Computed values

Q: What does HSE06 hybrid DFT give for the (K_i–Zr_Si) defect complex in low quartz (SiO2) (charge 0, spin 1/2, about C1 symmetry, nucleus: Zr with 4 O at 1.98 to 2.03 Å, part of the defect and with the most spin) (remark: this charge is never the stable one)?
A: The net spin on the atom (in its Voronoi cell) is 0.688 electrons, the net s spin on the atom (in its PAW sphere) is 0.104 electrons, the net p spin on the atom (in its PAW sphere) is -0.003 electrons, the net d spin on the atom (in its PAW sphere) is 0.417 electrons and the net f spin on the atom (in its PAW sphere) is 0.001 electrons.